Mg2OS (Pmmn, #59) by r2SCAN → temperature derivative of the valence band maximum energy at 300 K without thermal expansion 0.28 meV/K, zero-point shift ΔE_VBM without lattice expansion 199 meV, VB edge energy shift ΔEv at 300 K excluding lattice expansion 236 meV
α-BaZn2As2 (Pnma) by r2SCAN → temperature derivative of the valence band maximum energy at 300 K without thermal expansion -0.01 meV/K, zero-point shift ΔE_VBM without lattice expansion 12 meV, VB edge energy shift ΔEv at 300 K excluding lattice expansion 7 meV
Ga7AlAs8 (F-43m) by r2SCAN → CBM shift per unit temperature at 300 K excluding lattice expansion -0.11 meV/K, ZPR_c at fixed lattice constants -15 meV, conduction band edge shift at 300 K (fixed lattice) -40 meV
cubic BAs (F-43m, #216) by r2SCAN → CBM shift per unit temperature at 300 K excluding lattice expansion -0.10 meV/K, ZPR_c at fixed lattice constants -51 meV, conduction band edge shift at 300 K (fixed lattice) -67 meV
Na2BeGeCl6 (R3, #146) by r2SCAN → temperature derivative of the valence band maximum energy at 300 K without thermal expansion 1.30 meV/K, zero-point shift ΔE_VBM without lattice expansion 445 meV, VB edge energy shift ΔEv at 300 K excluding lattice expansion 710 meV
La3CuSnSe7 (P63, #173) by r2SCAN → CBM shift per unit temperature at 300 K excluding lattice expansion -0.46 meV/K, ZPR_c at fixed lattice constants -67 meV, conduction band edge shift at 300 K (fixed lattice) -165 meV
clinoenstatite-type MgGeO3 by r2SCAN → CBM shift per unit temperature at 300 K excluding lattice expansion -0.31 meV/K, ZPR_c at fixed lattice constants -203 meV, conduction band edge shift at 300 K (fixed lattice) -250 meV
MgHgSeS (R3m, #160) by r2SCAN → temperature derivative of the valence band maximum energy at 300 K without thermal expansion 0.13 meV/K, zero-point shift ΔE_VBM without lattice expansion 42 meV, VB edge energy shift ΔEv at 300 K excluding lattice expansion 68 meV
BaZnO2 (P3121) by r2SCAN → CBM shift per unit temperature at 300 K excluding lattice expansion -0.37 meV/K, ZPR_c at fixed lattice constants -134 meV, conduction band edge shift at 300 K (fixed lattice) -203 meV
ordered W0.25Mo0.75S2 (P-6m2, #187) by r2SCAN → CBM shift per unit temperature at 300 K excluding lattice expansion -0.19 meV/K, ZPR_c at fixed lattice constants -42 meV, conduction band edge shift at 300 K (fixed lattice) -76 meV
TiS3 (P21/m, #11) by r2SCAN → temperature derivative of the valence band maximum energy at 300 K without thermal expansion 0.14 meV/K, zero-point shift ΔE_VBM without lattice expansion 34 meV, VB edge energy shift ΔEv at 300 K excluding lattice expansion 60 meV
MgMoN2 (P63/mmc, #194) by r2SCAN → temperature derivative of the valence band maximum energy at 300 K without thermal expansion -0.01 meV/K, zero-point shift ΔE_VBM without lattice expansion 18 meV, VB edge energy shift ΔEv at 300 K excluding lattice expansion 16 meV
ordered In0.25Al0.75Sb (P-43m, #215) by r2SCAN → CBM shift per unit temperature at 300 K excluding lattice expansion -0.18 meV/K, ZPR_c at fixed lattice constants -21 meV, conduction band edge shift at 300 K (fixed lattice) -62 meV
orthorhombic K3SbS4 by r2SCAN → temperature derivative of the valence band maximum energy at 300 K without thermal expansion 0.51 meV/K, zero-point shift ΔE_VBM without lattice expansion 110 meV, VB edge energy shift ΔEv at 300 K excluding lattice expansion 216 meV
Mg(HSeO3)2 (P21/c, #14) by r2SCAN → CBM shift per unit temperature at 300 K excluding lattice expansion -0.67 meV/K, ZPR_c at fixed lattice constants -398 meV, conduction band edge shift at 300 K (fixed lattice) -508 meV
rhombohedral B4C (R-3m) by r2SCAN → CBM shift per unit temperature at 300 K excluding lattice expansion -0.07 meV/K, ZPR_c at fixed lattice constants -87 meV, conduction band edge shift at 300 K (fixed lattice) -95 meV
Li2SrNiH6 (C2/m, #12) by r2SCAN → CBM shift per unit temperature at 300 K excluding lattice expansion -0.15 meV/K, ZPR_c at fixed lattice constants -150 meV, conduction band edge shift at 300 K (fixed lattice) -175 meV
ordered In0.5Al0.5N (Pna21, #33) by r2SCAN → CBM shift per unit temperature at 300 K excluding lattice expansion -0.13 meV/K, ZPR_c at fixed lattice constants -75 meV, conduction band edge shift at 300 K (fixed lattice) -96 meV
Li6WN4 (P42/nmc, #137) by r2SCAN → temperature derivative of the valence band maximum energy at 300 K without thermal expansion 0.17 meV/K, zero-point shift ΔE_VBM without lattice expansion 185 meV, VB edge energy shift ΔEv at 300 K excluding lattice expansion 207 meV
Sc2GeTe4 (C2/m, #12) by r2SCAN → CBM shift per unit temperature at 300 K excluding lattice expansion -0.04 meV/K, ZPR_c at fixed lattice constants -17 meV, conduction band edge shift at 300 K (fixed lattice) -21 meV
HfZrO4 (P21) by r2SCAN → CBM shift per unit temperature at 300 K excluding lattice expansion -0.33 meV/K, ZPR_c at fixed lattice constants -269 meV, conduction band edge shift at 300 K (fixed lattice) -319 meV
BeP2 (C2/c) by r2SCAN → CBM shift per unit temperature at 300 K excluding lattice expansion -0.12 meV/K, ZPR_c at fixed lattice constants -49 meV, conduction band edge shift at 300 K (fixed lattice) -67 meV
Cs3NiF7 (P4/mbm, #127) by r2SCAN (remark: The zero-point shift is larger than 1.5 eV, far beyond any that we have tested, so it's doubtful; By 300 K the gap moves by over half of itself, which is too much for a theory of second order) → CBM shift per unit temperature at 300 K excluding lattice expansion -0.52 meV/K, ZPR_c at fixed lattice constants -1263 meV, conduction band edge shift at 300 K (fixed lattice) -1383 meV
Cu3N (Pm-3m) by r2SCAN → CBM shift per unit temperature at 300 K excluding lattice expansion -0.11 meV/K, ZPR_c at fixed lattice constants -8 meV, conduction band edge shift at 300 K (fixed lattice) -33 meV
CuAu-I ordered In0.5Ga0.5As (P-4m2, #115) by r2SCAN → CBM shift per unit temperature at 300 K excluding lattice expansion -0.05 meV/K, ZPR_c at fixed lattice constants -7 meV, conduction band edge shift at 300 K (fixed lattice) -18 meV
ordered Ga0.75Al0.25N (P-43m, #215) by r2SCAN → CBM shift per unit temperature at 300 K excluding lattice expansion -0.16 meV/K, ZPR_c at fixed lattice constants -98 meV, conduction band edge shift at 300 K (fixed lattice) -122 meV
InAlSb2 (I-42d) by r2SCAN → temperature derivative of the valence band maximum energy at 300 K without thermal expansion 0.15 meV/K, zero-point shift ΔE_VBM without lattice expansion 17 meV, VB edge energy shift ΔEv at 300 K excluding lattice expansion 52 meV
rock-salt CdS (Fm-3m) by r2SCAN → CBM shift per unit temperature at 300 K excluding lattice expansion 0.55 meV/K, ZPR_c at fixed lattice constants 26 meV, conduction band edge shift at 300 K (fixed lattice) 156 meV
CuAl5Se8 (C2, #5) by r2SCAN → CBM shift per unit temperature at 300 K excluding lattice expansion -0.29 meV/K, ZPR_c at fixed lattice constants -52 meV, conduction band edge shift at 300 K (fixed lattice) -112 meV
α-TeO2 (P41212, #92) by r2SCAN → CBM shift per unit temperature at 300 K excluding lattice expansion -0.39 meV/K, ZPR_c at fixed lattice constants -183 meV, conduction band edge shift at 300 K (fixed lattice) -258 meV
ordered ZnSe0.25S0.75 (P-43m, #215) by r2SCAN → CBM shift per unit temperature at 300 K excluding lattice expansion -0.22 meV/K, ZPR_c at fixed lattice constants -44 meV, conduction band edge shift at 300 K (fixed lattice) -90 meV
BaSi4O9 (P-6c2) by r2SCAN → CBM shift per unit temperature at 300 K excluding lattice expansion -0.28 meV/K, ZPR_c at fixed lattice constants -221 meV, conduction band edge shift at 300 K (fixed lattice) -269 meV